Calculations on AlCpCl adsorbed on Al/Cu-terminated θ-CuAl2(101) with rev-vdW-DF2 yield a closest Al(ads)–Cu(surf) contact of 2.42 Å, a shortest Al(adsorbate)–Al(surface) bond length of 2.71 Å, a closest Cl(ads)–Al(surf) contact of 2.62 Å, a d_max(Al-C) within the adsorbate of 2.19 Å, a maximum C-C bond length within the adsorbate of 1.45 Å and an intra-adsorbate Al–Cl bond length of 2.28 Å.